compound & space group & functional & remark & formation enthalpy [eV atom⁻¹] & experiment \\
\hline
B2 AgMg & Pm3̄m & SevenNet-0 (machine-learned potential) & - & -0.2 & formation enthalpy -37.6 kJ/mol (B2) \\
NbTaK₂O₆ & R3m & DFT-LDA & doubtful: it includes the strain energy of another functional's geometry & -3.0 & - \\
hexagonal RuHfP & - & DFT (PBE) & doubtful: it includes the strain energy of another functional's geometry & -1.1 & - \\
ZrBaSi₂O₇ & Imma & DFT (PBEsol) & - & -2.8 & - \\